Calculated properties

[PBEsol on HSE06 geometries] monoclinic ZrO2 (P21/c), Ca on Zr's site next to interstitial H, charge 0, spin 1/2, about C1 symmetry, nucleus: Zr with 7 O at 2.07 to 2.23 Å, 3.56 Å from the atom with the most spin, mean of 2 alike (remark: this charge is never the stable one; the isotropic part lacks core polarization): ⁹¹Zr dipolar hyperfine term T (A∥ = a_iso + 2T) = -0.59 MHz